{"compound": "CoGa2Al6", "space_group": "P-62m, hexagonal", "method": "r²SCAN", "electron-phonon resistivity at 300 K [uOhm cm]": 20.0}
{"compound": "NdCoSi2", "space_group": "Cmcm, orthorhombic", "method": "r²SCAN", "electron-phonon resistivity at 300 K [uOhm cm]": 34.0}
{"compound": "YB12", "space_group": "Fm-3m, cubic", "method": "r²SCAN", "electron-phonon resistivity at 300 K [uOhm cm]": 8.9}
{"compound": "PdPt2Sn4", "space_group": "R-3m, rhombohedral", "method": "PBEsol with spin–orbit coupling", "electron-phonon resistivity at 300 K [uOhm cm]": 13.0}
{"compound": "SrCuSn2", "space_group": "Cmcm, orthorhombic", "method": "PBEsol with spin–orbit coupling", "electron-phonon resistivity at 300 K [uOhm cm]": 29.0}
{"compound": "TaIrGa", "space_group": "P-62m", "method": "PBEsol with spin–orbit coupling", "electron-phonon resistivity at 300 K [uOhm cm]": 55.0}
{"compound": "beta-MoGe2", "space_group": "I4/mmm, tetragonal", "method": "r²SCAN", "electron-phonon resistivity at 300 K [uOhm cm]": 27.0, "observed": "MoGe2 (phase not stated): resistivity 153 μΩ cm"}
{"compound": "Fe8Ni", "space_group": "I4/mmm, tetragonal", "method": "GGA-PBEsol", "electron-phonon resistivity at 300 K [uOhm cm]": 9.6}
{"compound": "LaMg8Zn4", "space_group": "I4/mmm, tetragonal", "method": "r²SCAN", "electron-phonon resistivity at 300 K [uOhm cm]": 14.0}
{"compound": "SrRuB", "space_group": "P4/nmm", "method": "r²SCAN", "electron-phonon resistivity at 300 K [uOhm cm]": 19.0}
{"compound": "Cu7Ag", "space_group": "Fm-3m, cubic", "method": "r²SCAN", "electron-phonon resistivity at 300 K [uOhm cm]": 2.2}
{"compound": "Zr2Al4C5", "space_group": "R-3m, rhombohedral", "method": "r²SCAN", "electron-phonon resistivity at 300 K [uOhm cm]": 57.0}